Computed values

RbCsS2 in Imm2 / r2SCAN+D3(BJ) / hole effective mass m_h* harmonically averaged over directions: 2.337 m_e
ZrMg6Te8 in Fm-3m / r²SCAN / hole effective mass m_h* harmonically averaged over directions: 0.355 m_e